formula & symmetry & functional & result \\
\hline
orthorhombic KAlP$_2$S$_6$ & Fdd2 & r2SCAN+rVV10 & mean Bader effective charge Q$_B$ of K 0.83 e; mean Bader effective charge Q$_B$ of Al 2.36 e; mean Bader effective charge Q$_B$ of P 1.28 e; mean Bader effective charge Q$_B$ of S -0.96 e \\
Na4HgPt3O8 & C2/m & r2SCAN meta-GGA & mean Bader effective charge Q$_B$ of Na 0.88 e; mean Bader effective charge Q$_B$ of Hg 0.87 e; mean Bader effective charge Q$_B$ of Pt 1.29 e; mean Bader effective charge Q$_B$ of O -1.03 e \\
monoclinic Y$_2$RuSi$_2$ & C2/m & r2SCAN meta-GGA & mean Bader effective charge Q$_B$ of Y 1.59 e; mean Bader effective charge Q$_B$ of Ru -1.33 e; mean Bader effective charge Q$_B$ of Si -0.93 e \\
monoclinic HfTi$_2$Au$_6$ & C2/m & r2SCAN meta-GGA & mean Bader effective charge Q$_B$ of Hf 1.90 e; mean Bader effective charge Q$_B$ of Ti 1.53 e; mean Bader effective charge Q$_B$ of Au -0.83 e \\
triclinic RbKSnS$_3$ & P$\bar{1}$ & r2SCAN+rVV10 & mean Bader effective charge Q$_B$ of Rb 0.83 e; mean Bader effective charge Q$_B$ of K 0.83 e; mean Bader effective charge Q$_B$ of Sn 1.55 e; mean Bader effective charge Q$_B$ of S -1.07 e \\
monoclinic Sc$_6$Ge$_2$SiTe$_3$ & C2/m & r2SCAN meta-GGA & mean Bader effective charge Q$_B$ of Sc 1.60 e; mean Bader effective charge Q$_B$ of Ge -1.90 e; mean Bader effective charge Q$_B$ of Si -1.92 e; mean Bader effective charge Q$_B$ of Te -1.29 e \\
cubic Ra$_2$EuWO$_6$ & Fm$\bar{3}$m & r2SCAN meta-GGA & mean Bader effective charge Q$_B$ of Ra 1.62 e; mean Bader effective charge Q$_B$ of Eu 1.73 e; mean Bader effective charge Q$_B$ of W 3.03 e; mean Bader effective charge Q$_B$ of O -1.33 e \\
BaAu2Zn4 & Pnma & r2SCAN meta-GGA & mean Bader effective charge Q$_B$ of Ba 1.30 e; mean Bader effective charge Q$_B$ of Au -1.08 e; mean Bader effective charge Q$_B$ of Zn 0.22 e \\
rhombohedral Sc$_8$CTe$_4$S$_3$ & R$\bar{3}$m & r2SCAN meta-GGA & mean Bader effective charge Q$_B$ of Sc 1.59 e; mean Bader effective charge Q$_B$ of C -2.46 e; mean Bader effective charge Q$_B$ of Te -1.30 e; mean Bader effective charge Q$_B$ of S -1.69 e \\
Bi2TeS5 & Cmcm & r2SCAN+rVV10 & mean Bader effective charge Q$_B$ of Bi 1.40 e; mean Bader effective charge Q$_B$ of Te 1.25 e; mean Bader effective charge Q$_B$ of S -0.81 e \\
monoclinic LiTiBr4 & P2/m & r2SCAN+U+rVV10 & mean Bader effective charge Q$_B$ of Li 0.90 e; mean Bader effective charge Q$_B$ of Ti 1.80 e; mean Bader effective charge Q$_B$ of Br -0.68 e \\
monoclinic NiAl & C2/m & r2SCAN meta-GGA & mean Bader effective charge Q$_B$ of Ni -1.81 e; mean Bader effective charge Q$_B$ of Al 1.81 e \\
orthorhombic FeNiAl$_{12}$ & Amm2 & r2SCAN meta-GGA & mean Bader effective charge Q$_B$ of Fe -4.61 e; mean Bader effective charge Q$_B$ of Ni -3.74 e; mean Bader effective charge Q$_B$ of Al 0.70 e \\
trigonal Ti$_8$Ga$_4$C$_3$N & P$\bar{3}$m1 & r2SCAN meta-GGA & mean Bader effective charge Q$_B$ of Ti 1.50 e; mean Bader effective charge Q$_B$ of Ga -0.97 e; mean Bader effective charge Q$_B$ of C -2.07 e; mean Bader effective charge Q$_B$ of N -1.93 e \\
Y3HfSb5 & P63/mcm & r2SCAN+rVV10 & mean Bader effective charge Q$_B$ of Y 1.67 e; mean Bader effective charge Q$_B$ of Hf 1.31 e; mean Bader effective charge Q$_B$ of Sb -1.26 e \\
monoclinic K$_3$YBi$_2$S$_6$ & C2/m & r2SCAN+rVV10 & mean Bader effective charge Q$_B$ of K 0.80 e; mean Bader effective charge Q$_B$ of Y 2.04 e; mean Bader effective charge Q$_B$ of Bi 1.39 e; mean Bader effective charge Q$_B$ of S -1.20 e \\
trigonal KAsP$_2$O$_8$ & P$\bar{3}$ & r2SCAN meta-GGA & mean Bader effective charge Q$_B$ of K 0.91 e; mean Bader effective charge Q$_B$ of As 3.06 e; mean Bader effective charge Q$_B$ of P 3.88 e; mean Bader effective charge Q$_B$ of O -1.47 e \\
V6CrPt & Amm2 & r2SCAN meta-GGA & mean Bader effective charge Q$_B$ of V 0.31 e; mean Bader effective charge Q$_B$ of Cr -0.15 e; mean Bader effective charge Q$_B$ of Pt -1.74 e \\
hexagonal ordered Zr$_2$In$_{0.5}$Ga$_{0.5}$C & P$\bar{6}$m2 & r2SCAN meta-GGA & mean Bader effective charge Q$_B$ of Zr 1.63 e; mean Bader effective charge Q$_B$ of In -0.96 e; mean Bader effective charge Q$_B$ of Ga -1.10 e; mean Bader effective charge Q$_B$ of C -2.22 e \\
orthorhombic ordered SrMg$_{2.5}$Zn$_{2.5}$ & Pmmm & r2SCAN meta-GGA & mean Bader effective charge Q$_B$ of Sr 1.26 e; mean Bader effective charge Q$_B$ of Mg 1.08 e; mean Bader effective charge Q$_B$ of Zn -1.59 e \\
trigonal Ti$_3$VC$_2$As$_2$ & P3m1 & r2SCAN meta-GGA & mean Bader effective charge Q$_B$ of Ti 1.59 e; mean Bader effective charge Q$_B$ of V 1.36 e; mean Bader effective charge Q$_B$ of C -1.95 e; mean Bader effective charge Q$_B$ of As -1.11 e \\
orthorhombic Mg$_2$GaAl$_2$ & Cmmm & r2SCAN meta-GGA & mean Bader effective charge Q$_B$ of Mg 1.50 e; mean Bader effective charge Q$_B$ of Ga -1.48 e; mean Bader effective charge Q$_B$ of Al -0.76 e \\
trigonal TlAgMgCl$_6$ & P$\bar{3}$1c & r2SCAN+rVV10 & mean Bader effective charge Q$_B$ of Tl 1.39 e; mean Bader effective charge Q$_B$ of Ag 0.68 e; mean Bader effective charge Q$_B$ of Mg 1.74 e; mean Bader effective charge Q$_B$ of Cl -0.63 e \\
orthorhombic Ag$_2$ICl$_2$ & Immm & r2SCAN+rVV10 & mean Bader effective charge Q$_B$ of Ag 0.61 e; mean Bader effective charge Q$_B$ of I -0.10 e; mean Bader effective charge Q$_B$ of Cl -0.56 e \\